First-principles data

formula; case; method; remark; result
germanium-doped Hf0.5Zr0.5O2 in the polar Pca2_1 phase, Ge on 6.25% of cation sites; (001) film at +1% biaxial strain, one quasi-random Hf15Zr15Ge2O64 cell, uniform polarization reversal with oxygen crossing the cation planes, through Pbcm; HSE06 on r²SCAN+rVV10 geometries; not checked against measurements; polarization switching barrier 222.8 meV per formula unit
Gd,Ta-codoped polar orthorhombic ZrO2 (Pca2₁) with 3.12% Gd and 3.12% Ta on the cation sites; stress-free, one quasi-random Zr30GdTaO64 cell, uniform polarization reversal with the polar and spacer layers swapping roles; r²SCAN+rVV10; "not checked against measurements; the band's highest image may be no saddle; another path to the same state is lower"; polarization switching barrier 101.8 meV per formula unit
germanium-doped ZrO2 in the polar Pca2_1 phase, Ge on 6.25% of cation sites; (001) film at -1% biaxial strain, one quasi-random Zr30Ge2O64 cell, uniform polarization reversal through the tetragonal structure; PBEsol; not checked against measurements; "polarization switching barrier 24.8 meV per formula unit; energy of the switched state referenced to the as-built state, dopants staying on the same sites 9.5 meV per formula unit; P_s = ΔP/2 along the c axis 48.9 μC cm⁻²"
wurtzite Al0.75Sc0.25N with hafnium substituted on 6.25% of cation sites and a compensating cation-vacancy concentration of 2.08% of cation sites; stress-free, one quasi-random Al32Sc12Hf3N48 cell, lowest unconstrained path found for polarization reversal in 48 formula units; r2SCAN; not checked against measurements; polarization switching barrier 52.9 meV per formula unit
Sc-substituted wurtzite AlN (33.3% cation-site substitution); (0001) film at -2% biaxial strain, one quasi-random Al32Sc16N48 cell, lowest unconstrained path found for polarization reversal in 48 formula units; r²SCAN+rVV10; not checked against measurements; polarization switching barrier 70.1 meV per formula unit
Sc,Ta-codoped polar orthorhombic Hf0.5Zr0.5O2 (Pca2₁) with 6.25% Sc and 6.25% Ta on the cation sites; stress-free, one quasi-random Hf14Zr14Sc2Ta2O64 cell, lowest unconstrained path found for polarization reversal in 32 formula units; r²SCAN+rVV10; not checked against measurements; polarization switching barrier 54.3 meV per formula unit
wurtzite-type AlN doped with beryllium on 2.08% of the cation sites and oxygen on 2.08% of the anion sites; stress-free, one quasi-random Al47BeN47O cell, lowest unconstrained path found for polarization reversal in 48 formula units; HSE06 on r²SCAN+rVV10 geometries; not checked against measurements; polarization switching barrier 88.2 meV per formula unit
polar orthorhombic (Pca21) ZrO2 with In on 12.5% of the cation sites and compensating vacancies on 3.12% of the O sites; stress-free, one quasi-random Zr28In4O62 cell, uniform polarization reversal through the tetragonal structure; r2SCAN; not checked against measurements; "polarization switching barrier 28.6 meV per formula unit; energy of the switched state referenced to the as-built state, dopants staying on the same sites 26.3 meV per formula unit; P_s = ΔP/2 along the c axis 38.7 μC cm⁻²"
Sc-substituted wurtzite GaN (50% cation-site substitution); (0001) film at -2% biaxial strain, one quasi-random Ga24Sc24N48 cell, lowest unconstrained path found for polarization reversal in 48 formula units; PBEsol; not checked against measurements; polarization switching barrier 72.9 meV per formula unit
Pca2_1 HfO2:(Y,Sc) with 3.12% Y and 3.12% Sc on the cation sublattice and 1.56% charge-compensating V_O on the O sublattice; stress-free, one quasi-random Hf30YScO63 cell, uniform polarization reversal with oxygen crossing the cation planes, through Pbcm; PBEsol; not checked against measurements; "polarization switching barrier 165.8 meV per formula unit; energy of the switched state referenced to the as-built state, dopants staying on the same sites 2.8 meV per formula unit; P_s = ΔP/2 along the c axis 67.1 μC cm⁻²"
GaN (wurtzite), Mg content 25% and Nb content 12.5% of cation sites; stress-free, one quasi-random Ga30Mg12Nb6N48 cell, lowest unconstrained path found for polarization reversal in 48 formula units; LDA; not checked against measurements; polarization switching barrier 78.2 meV per formula unit
Y-doped polar orthorhombic Hf0.5Zr0.5O2 (Pca2₁) with Y on 6.25% of cation sites and charge-compensating vacancies on 1.56% of O sites; (001) film at -2% biaxial strain, one quasi-random Hf15Zr15Y2O63 cell, uniform polarization reversal with oxygen crossing the cation planes, through Pbcm; PBEsol; not checked against measurements; "polarization switching barrier 143.5 meV per formula unit; energy of the switched state referenced to the as-built state, dopants staying on the same sites 2.6 meV per formula unit; P_s = ΔP/2 along the c axis 66.0 μC cm⁻²"
Y,Ta-codoped polar orthorhombic ZrO2 (Pca2₁) with 6.25% Y and 6.25% Ta on the cation sites; (001) film at -2% biaxial strain, one quasi-random Zr28Y2Ta2O64 cell, uniform polarization reversal with oxygen crossing the cation planes, through Pbcm; PBEsol; not checked against measurements; "polarization switching barrier 119.9 meV per formula unit; energy of the switched state referenced to the as-built state, dopants staying on the same sites -0.4 meV per formula unit; P_s = ΔP/2 along the c axis 65.3 μC cm⁻²"
AlN (wurtzite), Zn content 12.5% and Si content 12.5% of cation sites; stress-free, one quasi-random Al36Zn6Si6N48 cell, lowest unconstrained path found for polarization reversal in 48 formula units; LDA; not checked against measurements; polarization switching barrier 85.1 meV per formula unit
Sn-doped polar orthorhombic (Pca2_1) Hf0.5Zr0.5O2 with Sn on 6.25% of the cation sites and uncompensated vacancies on 1.56% of the O sites; stress-free, one quasi-random Hf15Zr15Sn2O63 cell, uniform polarization reversal with the polar and spacer layers swapping roles; HSE06 on r²SCAN+rVV10 geometries; "not checked against measurements; may be too low, as this method's own top may lie elsewhere; another path to the same state is lower"; polarization switching barrier 39.3 meV per formula unit
ZrO2:Si in the polar orthorhombic phase at 6.25% cation substitution, the dopants filling adjacent (010) cation planes in turn; stress-free, Zr30Si2O64 cell, uniform polarization reversal with oxygen crossing the cation planes, through Pbcm; r2SCAN; not checked against measurements; "polarization switching barrier 194.6 meV per formula unit; energy of the switched state referenced to the as-built state, dopants staying on the same sites 0.1 meV per formula unit; P_s = ΔP/2 along the c axis 81.9 μC cm⁻²"